Formula & Symmetry & Case & Functional & Remark & Result \\
\hline
LaCo2SiP & I4mm & (100) surface, 7.9 Å film & LDA & - & net moment 0.00 μB/atom \\
Ta$_{4}$Nb$_{2}$C$_{3}$ & P31m & neutral Nb self-interstitial, 27-atom cell, from the pure elements & HSE06 & doubtful: it includes the strain energy of another functional's geometry & defect formation energy 8.07 eV \\
In2PAs & P-6m2 & (11-20) surface, 3.9 Å film & PBEsol & - & surface energy 0.37 J/m2 \\
(100)-oriented Nb$_{6}$WPd surface & I4/mmm & 6.9 Å film & HSE06 & - & work function 4.33 eV \\
La4CoSnBi & P21/m & - & r2SCAN & - & lattice constant a 7.092 Å; lattice constant b 7.095 Å; lattice constant c 9.597 Å \\
(11-20)-oriented FePd$_{3}$ surface & R-3m & 4.1 Å film & r2SCAN & - & density of states within about 0.2 eV of the Fermi level 0.736 states/eV per atom; spin polarisation near the Fermi level -47.64 %; largest spin moment on one atom 3.381 μB \\
(110)-oriented AgCu$_{5}$ surface & P4/mmm & 3.7 Å film & r2SCAN & - & work function 4.68 eV \\
MoSi2-type Cr$_{2}$Al & - & Ni dopant on an Al site, 20% Ni & HISS & - & density of states within about 0.4 eV of the Fermi level 0.413 states/eV per atom \\
(110)-oriented ScPdIn$_{2}$ surface & C2/m & 9.0 Å film & HSE12 & - & work function 3.93 eV \\
Cd$_{5}$Hg$_{2}$Te$_{7}$ & Cm & - & HISS & - & calculated widest gap near the Fermi level 1.107 eV; calculated gap between filled and empty levels 1.107 eV \\
(11-20)-oriented NaMgCuF$_{6}$ surface & P312 & 5.1 Å film & HSE06 & doubtful: the run may have ended in a false, metastable or unconverged electronic or spin state & calculated smallest direct gap 2.529 eV; largest spin moment on one atom 0.069 μB \\
Ba5Cr5O14 & P-3m1 & W substituting for Cr (site 3 of 3), 1 in 5 & PBEsol & not the ground state & substitution energy 1.00 eV \\